With transition-state theory on r2SCAN+rVV10, we obtain for the reaction O-H* + SiMe3Cl → O-SiMe2Cl* + CH4 (first ligand exchange) on SiO2(101) surface (α-cristobalite) bearing 4.9 OH/nm² as single silanols (cell cross-section 1.63 nm² parallel to the surface) (remark: this method missed its lab check on barriers; a lower path may exist; other bonds change too) a log10 k (s⁻¹) for barrier crossing from the adsorbed state, 300 °C of -3.9 and a log10 k (s⁻¹) for barrier crossing from the adsorbed state, 400 °C of -1.6. With transition-state theory on ωB97M-V//r2SCAN+rVV10, we obtain for the reaction N-H* + SiH2(NEt2)2 → N-SiH2(NEt2)* + HNEt2 (first ligand exchange) on β-Si3N4(0001) substrate with reactive-site densities of 6.0 NH2/nm² and 6.0 NH/nm² (cell cross-section 1.50 nm² parallel to the surface) (remark: r2SCAN+rVV10 missed its lab check on barriers) a log10 k (s⁻¹) for barrier crossing from the adsorbed state, 100 °C of -5.5, a log10 k (s⁻¹) for barrier crossing from the adsorbed state, 200 °C of -1.8, a log10 k (s⁻¹) for barrier crossing from the adsorbed state, 300 °C of 0.5 and a log10 k (s⁻¹) for barrier crossing from the adsorbed state, 400 °C of 2.2. With transition-state theory on HSE06-D3(BJ)//r2SCAN+rVV10, we obtain for the reaction AsH3(g) → AsH2* + H* (dissociative adsorption; AsH2 goes to the Si atom and H to the Ge atom) at two bonded surface atoms (bare Si and bare Ge) on otherwise H-covered Si(110) (1.25 nm² cell) (remark: r2SCAN+rVV10 missed its lab check on barriers) a log10 k (s⁻¹) for barrier crossing from the adsorbed state, 1000 °C of 10.5. With transition-state theory on rev-vdW-DF2//r2SCAN+rVV10, we obtain for the reaction SiCl2(g) → SiCl2* (addition to dangling bonds; the Si atom bridges the two sites) at the two atoms of one dimer (bare Si and bare Si) on otherwise Cl-saturated Si(001)(2×1) (cell cross-section 2.36 nm² parallel to the surface) (remark: r2SCAN+rVV10 missed its lab check on barriers; a barrierless path may exist; a lower path may exist; the saddle may be that of another motion) a log10 k (s⁻¹) for barrier crossing from the adsorbed state, 400 °C of 11.8, a log10 k (s⁻¹) for barrier crossing from the adsorbed state, 600 °C of 12.1, a log10 k (s⁻¹) for barrier crossing from the adsorbed state, 800 °C of 12.2 and a log10 k (s⁻¹) for barrier crossing from the adsorbed state, 1000 °C of 12.3.